{"compound": "rhombohedral CdZn₃Se₂Te₂", "space_group": "No. 160", "system": "uniaxially strained by +1.5% along [112̄0]", "method": "r2SCAN meta-GGA", "remark": "without LO-TO splitting", "highest phonon wavenumber at q = 0 (without LO–TO splitting) [cm⁻¹]": 222}
{"compound": "hexagonal Zr-Zn-Ga-Al compound Zr₂Zn₂GaAl", "space_group": "No. 187", "method": "DFT (PBEsol)", "remark": "without LO-TO splitting", "highest phonon wavenumber at q = 0 (without LO–TO splitting) [cm⁻¹]": 356}
{"compound": "rhombohedral calcium yttrium phosphide CaY₂P", "space_group": "No. 166", "method": "MACE-MPA-0 (machine-learned potential)", "remark": "without LO-TO splitting", "highest phonon wavenumber at q = 0 (without LO–TO splitting) [cm⁻¹]": 305}
{"compound": "rhombohedral In₂PAs", "space_group": "No. 160", "system": "(0001) plane strained biaxially by +3%, remaining dimensions unchanged", "method": "r2SCAN meta-GGA", "remark": "without LO-TO splitting", "highest phonon wavenumber at q = 0 (without LO–TO splitting) [cm⁻¹]": 308}